DFT results

Within B2GP-PLYP-D3(BJ)//ωB97X-D3(BJ), gaseous Ru(Me-amd)2(CO) (name: carbonylbis(N,N'-dimethylacetamidinato)ruthenium) (remark: not checked against measurements) is found to have a first vertical ionization energy of 6.45 eV, a first adiabatic ionization energy of 6.45 eV, an AEA with rearrangement upon electron attachment of 0.95 eV and an anion vertical detachment energy (after anion rearrangement) of 2.37 eV.